Computed values

| formula | case | functional | remark | result |
|---|---|---|---|---|
| amorphous indium-gallium oxide (1:5 In:Ga) | O atom (bonded to 3 Ga at 1.85 to 1.96 Å) (the lower in coupling of 2 such), defect-free, quenched sample 1 | r2SCAN with semicore states | such values missed their lab check; a learned potential made the glass | quadrupole coupling C_Q of ¹⁷O 4.81 MHz |
| Σ33 (225)[1-10] symmetric tilt grain boundary in rock-salt TiN | - | PBEsol + Landauer transport | the same calculation in r2SCAN missed its lab check on pure metals' clean boundaries | specific resistance 1.82 fΩ m²; mean electron reflection probability 69.6 %; Landauer conductance per area 0.3819 ×10¹⁵ S/m² |
| uncovered (111) face of CoSi₂ with a terminal silicon–cobalt–silicon trilayer | N atom (in C2H6N; bonded to 2 C, and to Si of the surface) of reacted Ta(NMe2)5 (split into C8H24N4Ta (on Co and Si) and C2H6N (on Si)), coverage 0.91 per nm² | PBEsol ΔSCF on r2SCAN+rVV10 geometries | its lab check passed, but had no case like this; other products may be lower | core-level N 1s binding energy (from the Fermi level, calibrated to one measured line) 398.20 eV |
| the gas-phase ion-pair formation e⁻ + GeBr2I2 → GeBrI2⁺ + Br⁻ + e⁻ | - | B2GP-PLYP-D3(BJ)//ωB97X-D3(BJ) | not checked against measurements | thermochemical threshold energy at 0 K 7.42 eV |